Simulation summary

compound & case & theory & remark & result \\
\hline
the gas-phase ion-pair formation e⁻ + SeH(OiPr) → Se(OiPr)⁺ + H⁻ + e⁻ & - & B2GP-PLYP-D3(BJ)//ωB97X-D3(BJ) & not checked against measurements & thermochemical reaction threshold ΔE(0 K) 10.61 eV \\
amorphous InGaZnO$_4$ (a-InGaZnO$_4$) & Zn atom (neighbours O at 1.91, 2.01, 2.07 and 2.34 Å; nearest metal Ga at 2.98 Å; 2.04 Å from the defect) at an O vacancy (charge +2; the missing O was bonded to 1 In, 1 Ga and 1 Zn; nearest metals Zn at 2.0 Å, Ga at 2.3 Å, In at 2.5 Å, Ga at 3.1 Å and Ga at 3.3 Å) & r²SCAN & not checked against measurements; a learned potential made the glass; without the cell's charged background, about 0.2 eV higher per unit of positive charge; with the core hole its sign may differ & initial-state Zn 1s core-level shift (CLS) from the mean Zn binding energy in the defect-free film 0.77 eV; Zn 1s binding energy shift without final-state effects, relative to the same atom in the absence of the defect 1.27 eV \\